First-principles data

r²SCAN run on Y3Pd2Ag3 (P-62m) finished: real part ε_1 of the complex permittivity for 633 nm light = -5.4, Im(ε) at 633 nm = 11
r²SCAN run on Sr2CuAl2 (Immm) finished: real part ε_1 of the complex permittivity for 633 nm light = -3.6, Im(ε) at 633 nm = 11
r²SCAN run on CaGa2Ge2 (P-3m1) finished: real part ε_1 of the complex permittivity for 633 nm light = 18, Im(ε) at 633 nm = 21
r²SCAN run on Fe5Zn3 (Cmmm) finished: real part ε_1 of the complex permittivity for 633 nm light = -8.7, Im(ε) at 633 nm = 21
r²SCAN run on Mn3GeC (Pm-3m) finished: real part ε_1 of the complex permittivity for 633 nm light = 3.3, Im(ε) at 633 nm = 19
r²SCAN run on Sc2ZrRu2 (Cmmm) finished: real part ε_1 of the complex permittivity for 633 nm light = -0.17, Im(ε) at 633 nm = 24
r²SCAN run on CaNi2Al3 (P6/mmm) finished: real part ε_1 of the complex permittivity for 633 nm light = -6.2, Im(ε) at 633 nm = 9.5
r²SCAN run on La2IrPt3Ga4 (P-4m2) finished: real part ε_1 of the complex permittivity for 633 nm light = -1.9, Im(ε) at 633 nm = 16
r²SCAN run on BaPt2Al9 (I41/amd) finished: real part ε_1 of the complex permittivity for 633 nm light = -4.8, Im(ε) at 633 nm = 25
r²SCAN run on DyCu4Al8 (I4/mmm) finished: real part ε_1 of the complex permittivity for 633 nm light = -3.1, Im(ε) at 633 nm = 33
r²SCAN run on Cu8Au3 (C2/m) finished: real part ε_1 of the complex permittivity for 633 nm light = -9.9, Im(ε) at 633 nm = 9.3
r²SCAN run on MnPd4Al3 (R-3m) finished: real part ε_1 of the complex permittivity for 633 nm light = -5.9, Im(ε) at 633 nm = 7.5
r²SCAN run on Sr2Pd3Ge2 (C2/m) finished: real part ε_1 of the complex permittivity for 633 nm light = -1.2, Im(ε) at 633 nm = 13
r²SCAN run on Ta2V4Si3C3 (C2/c) finished: real part ε_1 of the complex permittivity for 633 nm light = 0.70, Im(ε) at 633 nm = 16
r²SCAN run on Y2Ru2Sn2C (C2/m) finished: real part ε_1 of the complex permittivity for 633 nm light = 2.8, Im(ε) at 633 nm = 15
r²SCAN run on Ir3Zn2Ga (Cmmm) finished: real part ε_1 of the complex permittivity for 633 nm light = 1.6, Im(ε) at 633 nm = 9.2
r²SCAN run on Sc2FeRh5B2 (P4/mbm) finished: real part ε_1 of the complex permittivity for 633 nm light = 6.1, Im(ε) at 633 nm = 25
r²SCAN run on ZrAl3-type Pd3In (I4/mmm) finished: real part ε_1 of the complex permittivity for 633 nm light = -13, Im(ε) at 633 nm = 22
r²SCAN run on Pd6Zn (R-3m) finished: real part ε_1 of the complex permittivity for 633 nm light = -10, Im(ε) at 633 nm = 18
r²SCAN run on Ca5Au5Zn2 (C2/m) finished: real part ε_1 of the complex permittivity for 633 nm light = -8.0, Im(ε) at 633 nm = 8.4
r²SCAN run on Sr2RhAgN (P4/mmm) finished: real part ε_1 of the complex permittivity for 633 nm light = -2.0, Im(ε) at 633 nm = 11
r²SCAN run on Pt3In2Ga2 (C2/m) finished: real part ε_1 of the complex permittivity for 633 nm light = -8.0, Im(ε) at 633 nm = 11
r²SCAN run on W3Mo5 (Im-3m) finished: real part ε_1 of the complex permittivity for 633 nm light = 3.5, Im(ε) at 633 nm = 26
r2SCAN+rVV10 run on BaPt2Bi2 (P21/m) finished: real part ε_1 of the complex permittivity for 633 nm light = -1.1, Im(ε) at 633 nm = 12